First-principles data

## GeP, two-dimensional structure, both in-plane lattice constants changed by -1.2%
GLLB-SC results
remark: doubtful
hole mass (harmonic mean over directions): 0.331 m_e

## CdMnSe$_2$ (Cm, monoclinic)
DFT (LDA) results
remark: doubtful
hole mass (harmonic mean over directions): 0.368 m_e

## forsterite (Mg$_2$SiO$_4$), -1.6% axial strain in the [100] direction
DFT-PBEsol results
hole mass (harmonic mean over directions): 2.043 m_e
energy relative to the unstrained cell: 1.538 meV/atom
uniaxial stress, positive in tension: -2.734 GPa

## SrAl$_6$HfO$_{12}$ (C2, monoclinic), (001) in-plane biaxial strain of +1.5%
DFT-PBE results
remark: doubtful
hole mass (harmonic mean over directions): 3.443 m_e

## ordered Mg$_{0.125}$Zn$_{0.875}$O (Cm, monoclinic), +1% axial strain in the [100] direction
DFT-PBEsol results
hole mass (harmonic mean over directions): 0.516 m_e
energy relative to the unstrained cell: 0.436 meV/atom
uniaxial stress, positive in tension: 1.300 GPa

## Sc$_2$GeSiO$_7$ (Cm, monoclinic)
DFT-PBE results
remark: doubtful
hole mass (harmonic mean over directions): 3.063 m_e

## LaYGeI$_2$, two-dimensional structure, both in-plane lattice constants changed by +1.5%
DFT-r2SCAN results
hole mass (harmonic mean over directions): 0.558 m_e
energy relative to the unstrained cell: 3.670 meV/atom
mean in-plane stress, positive in tension: 1.188 N/m

## ordered Hf$_{0.5}$Zr$_{0.5}$S$_2$ (P$\bar{3}$m1, trigonal), -0.8% axial strain in the [1$\bar{1}$00] direction
DFT (LDA) results
hole mass (harmonic mean over directions): 0.603 m_e